Simulation summary

Crystal; Theory; Remark; Reaction energy (each species adsorbed separately) [eV]
elementary step *Al(CH3)3Cl + *MoOCl2 → *Al(CH3)2Cl + *MoO(CH3)Cl2 on the Mo(110) surface; optB88-vdW//rev-vdW-DF2; "this method puts whole depositions too far uphill; a pose with a barely broken bond is lower; a bond is so stretched that an adsorbate may be little more than its pieces"; -0.73
reaction Ir(C2H4)(Cp)* → Ir(Cp)* + C2H4* on Ir(111); optB88-vdW//rev-vdW-DF2; this method puts whole depositions too far uphill; -0.37